Calculated properties

Formula; System; Method; Remark; Residual outward E_k of escaped N (est., E_recoil = 17.59 eV) [eV]; Residual outward E_k of escaped N (est., E_recoil = 19.88 eV) [eV]
β-Si3N4(10-10) slab carrying 4.5 NH2 and 4.5 NH per square nanometer; recoil ejection of N from the surface, N atom 2.70 Å below the topmost atom, with 3 N-Si bonds to the surface, recoil along the outward surface normal, 1.32 nm² cell, 0 K; r2SCAN molecular dynamics; not checked against measurements; 1.25; 3.97